When a Zn atom (bonded to 4 O; 3.52 Å from the defect) at an O vacancy holding one H (charge +1; as H on metal; the missing O was bonded to 1 In, 2 Ga and 1 Zn; nearest metals Ga at 2.0 Å, Ga at 2.0 Å, Zn at 2.1 Å, In at 2.4 Å and Zn at 3.7 Å) in amorphous InGaZnO4 of low density (5.24 g/cm³) is calculated with r²SCAN (remark: such values missed their lab check; a learned potential made the glass; the structure isn't a minimum in HSE06), the QCC C_Q for Zn-67 is 19.4 MHz and the quadrupole asymmetry parameter η is 0.18.